B2GP-PLYP-D3(BJ)//ωB97X-D3(BJ) predicts that the gas-phase ion-pair formation e⁻ + TaF5(SMe2) → TaF5⁻ + Me2S⁺ + e⁻ (remark: not checked against measurements) has a thermochemical threshold energy at 0 K of 8.50 eV.
PBE0-D3(BJ)//ωB97X-D3(BJ) gives the gas-phase ion-pair formation e⁻ + Fe(iPr-amd) → Fe⁻ + iPr-amd⁺ (rearranged) + e⁻ (iPr-amd: N,N'-diisopropylacetamidinato) (remark: not checked against measurements; a ground state's spin is unsure) a thermochemical threshold energy at 0 K of 8.27 eV.
B2GP-PLYP-D3(BJ)//ωB97X-D3(BJ) gives the gas-phase dissociative electron attachment e⁻ + ZrOI2 → ZrI2⁻ + O (remark: not checked against measurements; a ground state's spin is unsure) a thermochemical threshold energy at 0 K of 6.16 eV.
PBE0-D3(BJ)//ωB97X-D3(BJ) gives the gas-phase dissociative electron attachment e⁻ + Al(NMe2)3 → Al(NMe2)2⁻ + NMe2 (remark: not checked against measurements) a thermochemical threshold energy at 0 K of 2.65 eV.
B2GP-PLYP-D3(BJ)//ωB97X-D3(BJ) gives the gas-phase dissociative electron attachment e⁻ + PHF2 → PHF + F⁻ (remark: not checked against measurements) a thermochemical threshold energy at 0 K of 1.76 eV.
ωB97M-V//ωB97X-D3(BJ) gives the gas-phase EI fragmentation pathway GeCl(NH2)2 + e⁻ → Ge(NH2)2 + Cl⁺ + 2e⁻ (remark: not checked against measurements) a thermochemical threshold energy at 0 K of 14.96 eV.
B2GP-PLYP-D3(BJ)//ωB97X-D3(BJ) predicts that the CoI2⁻ + I dissociation channel of electron attachment to an isolated CoI3 molecule (remark: not checked against measurements) has a thermochemical threshold energy at 0 K of -2.09 eV.
CCSD(T)//ωB97X-D3(BJ) predicts that the C2F⁻ + F dissociation channel of electron attachment to an isolated C2F2 molecule (parent molecule: difluoroacetylene) (remark: not checked against measurements) has a thermochemical threshold energy at 0 K of 2.10 eV.
B2GP-PLYP-D3(BJ)//ωB97X-D3(BJ) gives the electron-induced dipolar dissociation of gaseous V(NH2)4 into V(NH2)3⁺ and NH2⁻ (remark: not checked against measurements) a thermochemical threshold energy at 0 K of 9.49 eV.
B2GP-PLYP-D3(BJ)//ωB97X-D3(BJ) predicts that the TeOF2⁻ + F dissociation channel of electron attachment to an isolated TeOF3 molecule (remark: not checked against measurements) has a thermochemical threshold energy at 0 K of -0.35 eV.
CCSD(T)//ωB97X-D3(BJ) predicts that the gas-phase EI fragmentation pathway WCl2(NH2) + e⁻ → WCl(NH2) + Cl⁺ + 2e⁻ (remark: not checked against measurements; a ground state's spin is unsure) has a thermochemical threshold energy at 0 K of 17.44 eV.
r2SCAN-D4//ωB97X-D3(BJ) predicts that the gas-phase dissociative ionization e⁻ + Ni(MeCp)(OH) → Ni(OH)⁺ + MeCp + 2 e⁻ (remark: not checked against measurements) has a thermochemical threshold energy at 0 K of 11.92 eV.
PBE0-D3(BJ)//ωB97X-D3(BJ) predicts that the gas-phase dissociative electron attachment e⁻ + Ga(vinyl)3 → Ga(vinyl)2 + C2H3⁻ (remark: not checked against measurements) has a thermochemical threshold energy at 0 K of 3.00 eV.
B2GP-PLYP-D3(BJ)//ωB97X-D3(BJ) predicts that the gas-phase dissociative electron attachment e⁻ + AlMe2(NMe3) → AlMe(NMe3) + CH3⁻ (remark: not checked against measurements) has a thermochemical threshold energy at 0 K of 2.35 eV.
r2SCAN-D4//ωB97X-D3(BJ) predicts that the gas-phase dissociative ionization e⁻ + BMe2Et → BMe2⁺ + C2H5 + 2 e⁻ (remark: not checked against measurements) has a thermochemical threshold energy at 0 K of 9.99 eV.
CCSD(T)//ωB97X-D3(BJ) predicts that the gas-phase dissociative electron attachment e⁻ + TeCl(OEt) → Te(OEt) + Cl⁻ (remark: not checked against measurements) has a thermochemical threshold energy at 0 K of -0.78 eV.
B2GP-PLYP-D3(BJ)//ωB97X-D3(BJ) gives the dipolar dissociation (DD) channel e⁻ + TiI3 → I⁻ + [TiI2]⁺ + e⁻ (gas phase) (remark: not checked against measurements) a thermochemical threshold energy at 0 K of 7.86 eV.
ωB97M-V//ωB97X-D3(BJ) gives the gas-phase EI fragmentation pathway AlCl2(NSi2H6) + e⁻ → AlCl(NSi2H6) + Cl⁺ + 2e⁻ (remark: not checked against measurements) a thermochemical threshold energy at 0 K of 18.11 eV.
B2GP-PLYP-D3(BJ)//ωB97X-D3(BJ) gives the gas-phase ion-pair formation e⁻ + Ru(allyl)Br(CO)2 → RuBr(CO)2⁻ + allyl⁺ + e⁻ (remark: not checked against measurements) a thermochemical threshold energy at 0 K of 7.36 eV.
CCSD(T)//ωB97X-D3(BJ) gives the dipolar dissociation (DD) channel e⁻ + HO2 → H⁻ + [O2]⁺ + e⁻ (gas phase) (parent molecule: hydroperoxyl radical) (remark: not checked against measurements) a thermochemical threshold energy at 0 K of 13.36 eV.
r2SCAN-D4//ωB97X-D3(BJ) gives the gas-phase dissociative ionization e⁻ + Fe(CO)4(NCMe) → Fe(CO)3(NCMe) + CO⁺ + 2 e⁻ (NCMe: acetonitrile) (remark: not checked against measurements; the double hybrid and the other functionals disagree) a thermochemical threshold energy at 0 K of 15.26 eV.
r2SCAN-D4//ωB97X-D3(BJ) gives the gas-phase dissociative ionization e⁻ + BH2(NHtBu) → BH(NHtBu) + H⁺ + 2 e⁻ (remark: not checked against measurements) a thermochemical threshold energy at 0 K of 17.85 eV.
ωB97M-V//ωB97X-D3(BJ) predicts that the gas-phase dissociative electron attachment e⁻ + SiCl2(OMe2) → SiCl(OMe2) + Cl⁻ (remark: not checked against measurements) has a thermochemical threshold energy at 0 K of 0.95 eV.
B2GP-PLYP-D3(BJ)//ωB97X-D3(BJ) gives the gas-phase dissociative electron attachment e⁻ + RuH2(CO)2 → RuH2(CO)⁻ + CO (remark: not checked against measurements) a thermochemical threshold energy at 0 K of 0.71 eV.
CCSD(T)//ωB97X-D3(BJ) predicts that the gas-phase dissociative ionization e⁻ + PH2(tBu) → PH2 + tBu⁺ + 2 e⁻ (remark: not checked against measurements) has a thermochemical threshold energy at 0 K of 9.61 eV.
r2SCAN-D4//ωB97X-D3(BJ) gives the gas-phase dissociative ionization e⁻ + SnMeI → SnI + CH3⁺ + 2 e⁻ (remark: not checked against measurements) a thermochemical threshold energy at 0 K of 12.24 eV.
PBE0-D3(BJ)//ωB97X-D3(BJ) predicts that the dipolar dissociation (DD) channel e⁻ + NClBr → Cl⁻ + [NBr]⁺ + e⁻ (gas phase) (remark: not checked against measurements) has a thermochemical threshold energy at 0 K of 9.22 eV.
PBE0-D3(BJ)//ωB97X-D3(BJ) predicts that FeCl2(CO)2⁻ formation through loss of neutral CO in DEA to gaseous FeCl2(CO)3 (remark: not checked against measurements; a ground state's spin is unsure) has a thermochemical threshold energy at 0 K of -2.43 eV.
ωB97M-V//ωB97X-D3(BJ) predicts that the gas-phase dissociative ionization e⁻ + MoCl2(PMe3)2 → MoCl(PMe3)2 + Cl⁺ + 2 e⁻ (remark: not checked against measurements; a ground state's spin is unsure) has a thermochemical threshold energy at 0 K of 17.68 eV.
CCSD(T)//ωB97X-D3(BJ) gives the dipolar dissociation (DD) channel e⁻ + AlOI → O⁻ + [AlI]⁺ + e⁻ (gas phase) (remark: not checked against measurements) a thermochemical threshold energy at 0 K of 11.79 eV.
B2GP-PLYP-D3(BJ)//ωB97X-D3(BJ) gives the gas-phase ion-pair formation e⁻ + HfCp2(NH2) → HfCp(NH2)⁺ + Cp⁻ + e⁻ (remark: not checked against measurements) a thermochemical threshold energy at 0 K of 8.91 eV.
r2SCAN-D4//ωB97X-D3(BJ) gives the gas-phase dissociative electron attachment e⁻ + ZrCp(OH)2 → Zr(OH)2⁻ + Cp (remark: not checked against measurements) a thermochemical threshold energy at 0 K of 4.01 eV.